With HSE, we obtain for a vacant Si site near the boundary between Si3N4 and a Si(001) substrate (9.3 Å into the Si from interface 1, at a site bonded to 4 Si, Fermi level at the VBM of Si, against Si) (remark: one site in one model; not checked against measurements) a formation energy for a defect charge of +2 of 4.00 eV and a formation energy for a defect charge of +1 of 3.88 eV. With r2SCAN+rVV10//rev-vdW-DF2, we obtain for Si3H8* → SiH3SiH2* + SiH3* on Mo3Si(110) with Si termination and a CO precoverage of 3.0 per nm² (1.35 nm² cell) (remark: not checked against measurements; it may split as it lands; an adsorbate has partly split) a ΔE of reaction with adsorbates at infinite separation of -1.27 eV.